Computed values

At the ωB97M-V/C-PCM//B3LYP-D4 level, the aqueous-phase hydrolysis of the Zr-O linkage by water in the Zr(OH)3-OZr(OH)3 cluster representing ZrO2 (4 extra explicit H2O, pure water, hydrolysis reaction) (remark: this method missed its lab check; includes the metal's uptake of water; the metal may hold too few waters; forms with a further bridge, which can be much lower, were left out) shows a Gibbs energy of the reactant complex relative to the separated reactants (25 °C) of -136.4 kJ/mol, a Gibbs energy of the transition state relative to the separated reactants (Zr-O breaks, 25 °C) of -77.4 kJ/mol and a Gibbs energy of the product complex relative to the separated reactants (25 °C) of -111.7 kJ/mol.
At the RPBE//r²SCAN+rVV10 level, the etch step (*N)Si(OH)3 + H2O(g) + H2O(g) → *NH + H2O(g) + Si(OH)4(g) (H2O breaking the last Si-N back bond, with a second H2O as the proton's relay; once the site has reacted with 2 H2O) on NH2/NH-terminated β-Si3N4(0001) (6.0 NH2/nm², 6.0 NH/nm²) (1.50 nm² supercell) (remark: r2SCAN+rVV10 missed its lab check on barriers) shows an activation barrier (from the adsorbed state) of 1.97 eV, a transition-state energy (relative to the separated reactants) of 1.47 eV and a reverse barrier (from the adsorbed products) of 2.53 eV.
At the r²SCAN+rVV10 level, a free-standing (010) film of 6 cation layers cut from polar orthorhombic (Pmn21) HfO2 (indexed on a 3.4 × 5.1 × 3.8 Å cell, with 1 H2O taken up on each face per 26 Å² cell) (remark: not checked against measurements) shows a mean cation Bader charge in cation layer 1 (counted from the surface, mean of both faces) of 2.65 e, a mean cation Bader charge in cation layer 2 (counted from the surface, mean of both faces) of 2.66 e and a mean cation Bader charge in cation layer 3 (counted from the surface, mean of both faces) of 2.66 e.
At the HSE06 level, polar orthorhombic (Pca21) HfO2 with Y on 12.5% of the cation sites and Mo on 6.25% of the cation sites (unstressed, one Hf26Y4Mo2O64 special quasi-random structure, single-domain, long axis labelled 1, positive 3 along the polarization relative to the fluorite parent phase) (remark: not checked against measurements) shows an elastic constant C11 of 271 GPa, an elastic constant C22 of 364 GPa, an elastic constant C33 of 368 GPa, an elastic constant C23 of 115 GPa, an elastic constant C13 of 73 GPa and an elastic constant C12 of 103 GPa.